{"formula": "Ge(110) with one H bonded to every outermost Ge atom", "case": "etch step Br2(g) → Br (on a further H) + Br (on the site's own Ge and its neighbour Ge), with the surface's Ge-Ge (the named bond) and Ge-Ge and Ge-H parted, which frees HBr (the first reaction of Br2 near the Ge-Ge back bond of (*Ge)(*GeH)GeBr2; once the site has reacted with 1 HBr), in-plane supercell area: 1.36 nm2", "xc": "r2SCAN+rVV10", "Br···Br separation in the transition state, a bond that is broken [Å]": 2.44, "lower bound on the imaginary frequency of the transition state [cm-1]": 64}
{"formula": "hydrogen-terminated silicon (110) with one Si-H bond per top-layer atom", "case": "etch step Br2(g) → Br (on a further Si) + Br (on the site's own Si), with the surface's Si-Si parted, and Si-H formed (the first reaction of Br2 near the Si-H end group's bond of (*Si)(*SiH)2SiH), lateral cell size: 1.25 nm²", "xc": "r2SCAN+rVV10", "TS bond distance of the Br–Br bond cleaved in the reaction [Å]": 2.62, "lower bound on the imaginary frequency of the transition state [cm-1]": 276}